Rh4CuAl3 in R-3m, neutral missing Cu atom, pure-element reservoirs, 32-atom supercell by PET-OMat-S (machine-learned potential) → defect formation enthalpy ΔHf 1.16 eV
triniobium octabromide (Nb3Br8), neutral missing Br atom (site 2 of 4) in a sheet, bromine-rich, 33 atoms/cell by PET-OMat-S (machine-learned potential) → defect formation enthalpy ΔHf 3.11 eV
Ti6AlAs2 in P31m, neutral missing Ti atom (11-fold site), pure-element reservoirs, 27-atom supercell by DFT (r2SCAN) (remark: doubtful: a label or description may not fit the structure that was computed) → defect formation enthalpy ΔHf 1.14 eV
Ag2CuAl4 in Imm2, neutral missing Al atom (next to 5 Ag, 3 Al and 4 Cu), pure-element reservoirs, 35-atom supercell by rev-vdW-DF2 (remark: doubtful: it includes the strain energy of another functional's geometry) → defect formation enthalpy ΔHf 0.69 eV
MgCdZn2O4 in I-42m, neutral Mg antisite on the Zn site, pure-element reservoirs, 32-atom supercell by DFT (r2SCAN) → defect formation enthalpy ΔHf -2.51 eV
SrAgAl6 in P4/mmm, neutral missing Sr atom, pure-element reservoirs, 32-atom supercell by OFR2 (remark: doubtful: it includes the strain energy of another functional's geometry) → defect formation enthalpy ΔHf 2.90 eV
KVS2O8 in R-3, neutral S vacancy, 36-atom cell, from the pure elements by DFT (r2SCAN) (remark: doubtful) → defect formation enthalpy ΔHf 6.17 eV
Ti2Si3 in Fmmm, neutral H interstitial, 30-atom cell, Si-rich by DFT (LDA) (remark: doubtful: it includes the strain energy of another functional's geometry) → defect formation enthalpy ΔHf 0.09 eV
SrHf2N3 in Immm, neutral Hf interstitial, pure-element reservoirs, 30-atom supercell by OFR2 (remark: doubtful: it includes the strain energy of another functional's geometry) → defect formation enthalpy ΔHf 5.48 eV
Ti4C2AsSe in P-6m2, neutral missing C atom, pure-element reservoirs, 32-atom supercell by DFT-PBEsol → defect formation enthalpy ΔHf 2.60 eV
Zr2PdZn2 in P4/mbm, neutral Zr-on-Zn antisite, 30-atom cell, from the pure elements by r2SCAN+SOC (remark: doubtful: it includes the strain energy of another functional's geometry) → defect formation enthalpy ΔHf 1.36 eV
Hf2ZrIrAu2Al3 in Amm2, neutral Hf-on-Al antisite (site 2 of 2), 36-atom cell, from the pure elements by hybrid DFT (HSE06) (remark: doubtful: it includes the strain energy of another functional's geometry) → defect formation enthalpy ΔHf 1.29 eV